DFT results

Br6 Sr1 Th1 (C2/m), cell parameters taken from CaThBr6 by HSE06+D3(BJ) (remark: without LO-TO splitting) → top optical phonon 208 cm-1
InGa2Sn (P4/mmm) by r²SCAN → energy of formation 0.16 eV/atom
Al1 In2 N1 Sb2 (P3m1) by HSE → bulk modulus 58 GPa
Cd2 Hg1 Mg3 S6 (P3m1) by DFT-LDA (remark: doubtful: it includes the strain energy of another functional's geometry) → energy of formation -1.02 eV/atom
Bi1 La1 O6 Pt1 (P312) by HSE → mean electron mass 0.82 m_e
Ag1 Al4 Cu2 Ir1 (P3m1) by HSE → computed band gap 0.00 eV
Cu2 Ir1 Zn1 (P4/mmm) by PET-OMAD-S (machine-learned potential) → energy of formation -0.09 eV/atom
Ag4 Al4 O3 S5 (P1) by DFT-LDA → volume 17.0 Å³/atom
Cu1 Li1 Te1 (F-43m) by GGA-PBEsol → mean electron mass 0.13 m_e
Pb1 S1 Se1 Sn1 (R3m) by r²SCAN → volume 27.1 Å³/atom
ordered SrBr0.75Cl1.25 (Pm) by r2SCAN+D3(BJ) → mean electronic relative permittivity 2.759, long-wavelength refractive index (mean over directions) 1.661
WPt5 (P-62m), at 4.5 GPa by HSE → volume 14.9 Å³/atom
Cd6 Se5 Te1 (Cm) by PET-OMat-S (machine-learned potential) → shear modulus (Hill average) 15.10 GPa, Young's modulus (Hill average) 40.46 GPa, highest zone-centre vibration of the computed cell 180.0 cm⁻¹, energy of mixing from CdSe and CdTe in the R3m structure 7.865 meV/atom, Poisson's ratio (Hill average) 0.340, longitudinal speed of sound in a polycrystal 3.409 km/s
Hg5 Se7 Zn2 (I-4m2) by GGA-PBEsol → volume 26.8 Å³/atom
CsIF6 (R-3m) by PBEsol+D3(BJ) → lowest optical phonon at the zone centre (negative if imaginary) 34.13 cm⁻¹
Cu2 La1 Y1 (Fm-3m) by PET-OMat-S (machine-learned potential) → lowest optical phonon at the zone centre (negative if imaginary) 67.83 cm⁻¹